Computed values

Ti6LiZn2Sn3 [No. 12] by rev-vdW-DF2 (remark: doubtful: it includes the strain energy of another functional's geometry) -> energy of mixing ΔE_mix (reference states: Ti2ZnSn and Ti2LiSn, both in space group P4/mmm) -4.534 meV/atom